formula & symmetry & case & theory & remark & result & expt. \\
\hline
In$_3$P$_2$Sb & Cm, #8 & Zn at the In position (site 6 of 6), substitution level 1/18 & r2SCAN meta-GGA & - & unit-cell parameter a 14.36 Å; unit cell dimension b 4.239 Å; lattice parameter c 12.32 Å; mean distance between the dopant and its 4 nearest neighbours 2.532 Å; atomic volume change ΔΩ/Ω$_0$ -1.852 % & - \\
AuSnAs & P1, #1 & neutral As-on-Au antisite defect, 36 atoms per supercell & HSE06 hybrid DFT & - & calculated energy separation between the highest filled and lowest empty states 0.130 eV & - \\
K$_2$HfTeO$_6$ & Fm-3m, #225 & neutral missing O atom, 40 atoms per supercell & HSE06 hybrid DFT & - & calculated largest energy gap near the Fermi level 3.010 eV; calculated energy separation between the highest filled and lowest empty states 3.010 eV & - \\
Co$_{14}$AgRh & Cm, #8 & - & DFT (PBEsol) & - & average nearest-neighbor distance around Rh (CN = 12) 2.530 Å; average nearest-neighbor distance around Ag (CN = 12) 2.539 Å & - \\
SrTa$_3$O$_6$ & R3m, #160 & Ba at the Sr position, substitution level 1/5 & HSE06 hybrid DFT & - & electronic density of states near the Fermi level (within about 0.4 eV) 0.251 states/eV per atom & - \\
schreibersite (Fe$_2$NiP) & - & - & DFT-LDA & - & electronic density of states near the Fermi level (within about 0.4 eV) 0.846 states/eV per atom; spin polarization near E$_F$ -28.07 %; highest spin moment of any atom 2.252 μ_B & - \\
HgZn$_2$S$_2$Se & P3m1, #156 & neutral Zn-on-Hg antisite defect (next to 1 S and 3 Se), 36-atom supercell, referenced to the pure elements & DFT-LDA & doubtful: it includes the strain energy of another functional's geometry & E$_f$ -1.08 eV & - \\
YRh$_2$PdGa$_4$ & R-3m, #166 & neutral Ga-on-Pd antisite defect, 32 atoms per supercell & DFT (PBEsol) & - & electronic density of states near the Fermi level (within about 0.4 eV) 0.462 states/eV per atom & - \\
VTaO$_4$ & I-4m2, #119 & Ti at the vanadium position, substitution level 1/5 & r2SCAN meta-GGA & - & unit-cell parameter a 3.897 Å; lattice parameter c 9.635 Å; mean distance between the dopant and its 6 nearest neighbours 1.980 Å; atomic volume change ΔΩ/Ω$_0$ 0.502 % & - \\
Ca2Au4AgAl3 & C222 & - & r²SCAN+SOC & - & electronic density of states near the Fermi level (within about 0.4 eV) 0.393 states/eV per atom & - \\
orthorhombic PbN₃Br (010) & Pnma, no. 62 & 6.3 Å film & DFT (PBEsol) & - & conduction band minimum below the vacuum level 3.75 eV & - \\
Nb$_5$Ge$_2$Sb & I4/mcm, #140 & neutral interstitial H atom, 32 atoms per supercell & HISS & - & electronic density of states near the Fermi level (within about 0.4 eV) 0.420 states/eV per atom & - \\
Mg2Cd2Se3Te & R3m & - & MACE-MPA-0+D3(BJ) (machine-learned potential) & - & isotropic shear modulus μ (Hill approximation) 12.92 GPa; Hill Young's modulus E$_H$ 35.33 GPa; elastic modulus C$_{11}$ 67.18 GPa; elastic modulus C$_{12}$ 35.09 GPa; elastic modulus C$_{13}$ 31.36 GPa; elastic modulus C$_{33}$ 70.43 GPa & - \\
ZrIrGa$_5$ & P4/mmm, #123 & Ge at the Ga position (12-fold site), substitution level 1/20 & SevenNet-l3i5 (machine-learned potential) & - & substitutional energy 0.37 eV & - \\
LaCu$_2$GeSi & I4mm, #107 & neutral Cu-on-Si antisite defect, 25 atoms per supercell & vdW-DF3-opt2 & - & electronic density of states near the Fermi level (within about 0.4 eV) 0.352 states/eV per atom & - \\
wurtzite MgSe & P63mc & - & HSE06 hybrid DFT & - & unit-cell parameter a 4.229 Å; lattice parameter c 6.814 Å & a = 4.145, c = 6.723 Å (hexagonal) \\
Sc$_4$TlIn$_3$Se$_8$ & R-3m, #166 & - & MACE-MPA-0 (machine-learned potential) & - & elastic modulus C$_{44}$ 22.77 GPa; highest zone-center phonon frequency of the computed cell 252.4 1/cm; alloy formation enthalpy from the R-3m parent compounds ScInSe$_2$ and ScTlSe$_2$ 1.678 meV atom⁻¹; isotropic Poisson ratio (VRH) 0.225; polycrystalline longitudinal sound velocity 3.554 km/s; polycrystalline shear wave velocity 2.116 km/s & - \\
YBiO$_2$I$_2$ & - & nanosheet & WC & doubtful & conduction band minimum below the vacuum level 4.30 eV & - \\
C11b Ti$_2$Pd(101) slab & - & film thickness 11.8 Å & HSE06 hybrid DFT & - & electronic density of states near the Fermi level (within about 0.2 eV) 0.645 states/eV per atom & - \\
TiSi(010) slab & Cmcm, #63 & film thickness 9.3 Å & r2SCAN meta-GGA & - & surface energy γ 2.01 J m⁻² & - \\
Y$_4$Sc$_3$(100) slab & I4/mmm, #139 & film thickness 8.5 Å & HSE06 hybrid DFT & doubtful: it includes the strain energy of another functional's geometry & surface energy γ 1.05 J m⁻² & - \\
zinc-blende AlAs & F-43m & (110) surface, 6.0 Å film & SevenNet-0 (machine-learned potential) & - & surface energy γ 0.59 J m⁻² & - \\
Sc$_4$ZnN$_3$ & P6$_3$/mmc, #194 & Fe at the Zn position, doped with 25% iron & HSE06 hybrid DFT & - & highest spin moment of any atom 3.363 μ_B & - \\
EuZnSbF & - & (100)-cut slab, around 8 angstroms thick, outermost antimony swapped out for bismuth & HSE06 hybrid DFT & doubtful & calculated band gap 0.62 eV & - \\
LaSeO3F & P-1 & - & HSE06 hybrid DFT & - & calculated band gap 5.85 eV & - \\
TeP$_2$O$_6$Cl$_2$ & P-3, #147 & - & r²SCAN+rVV10 & - & ΔH$_f$ -1.70 eV atom⁻¹ & - \\
SrPt$_2$Ge(10-10) slab & P6$_3$/mmc, #194 & film thickness 7.5 Å & r²SCAN+SOC & doubtful: it includes the strain energy of another functional's geometry & surface energy γ 1.34 J m⁻² & - \\
PtNi$_2$Al$_3$ & Pmmm, #47 & Si at the Al position (next to 6 Al, 6 Ni and 2 Pt), substitution level 1/12 & DFT (PBEsol) & - & electronic density of states near the Fermi level (within about 0.4 eV) 0.399 states/eV per atom & - \\
BaIn$_3$Bi & I4mm, #107 & - & r2SCAN meta-GGA & - & ΔH$_f$ -0.43 eV atom⁻¹ & - \\
ordered PbSe$_{0.5}$S$_{0.5}$ & P4/mmm, #123 & Sb at the Se position, +0.75% biaxial strain in the (001) plane, 1/8 doping & DFT (PBEsol) & - & unit-cell parameter a 4.281 Å; lattice parameter c 6.003 Å; mean distance between the dopant and its 6 nearest neighbours 3.060 Å; atomic volume change ΔΩ/Ω$_0$ 0.147 % & - \\
K$_2$NaInI$_4$ & P2/m, #10 & neutral missing K atom (site 1 of 2), 32 atoms per supercell & r²SCAN+D3(BJ)-ATM & - & calculated largest energy gap near the Fermi level 2.407 eV; calculated energy separation between the highest filled and lowest empty states 0.361 eV & - \\
Y$_8$As$_3$Te$_4$S & R-3m, #166 & neutral S-on-Te antisite defect (site 1 of 2), 32-atom supercell, referenced to the pure elements & SCAN+rVV10 & doubtful: it includes the strain energy of another functional's geometry & E$_f$ -0.91 eV & - \\